With HSE06 on r2SCAN geometries, we obtain for an O atom (bonded to 1 In, 2 Ga and 1 Zn at 1.91 to 2.21 Å) in amorphous InGaZnO4 of low density (5.24 g/cm³) (defect-free, quenched sample 1) (remark: such values missed their lab check; a learned potential made the glass) a quadrupole coupling C_Q of ¹⁷O of 4.10 MHz.